Computed values

Crystal & Space group & Case & Functional & Remark & ⁹¹Zr anisotropic hyperfine coupling constant b (A∥ = a + 2b) [MHz] \\
\hline
monoclinic ZrO2 & P21/c & Sr on Zr's site next to a vacancy of O, charge -1, spin 1/2, on the O site with 3 Zr at a mean 2.09 Å, about C1 symmetry, nucleus: Zr with 7 O at 2.04 to 2.29 Å, 3.53 Å from the atom with the most spin & PBEsol on HSE06 geometries & hardly checked against measurements for such a metal; the orbital term is left out, and may be large; the isotropic part lacks core polarization & -0.76 \\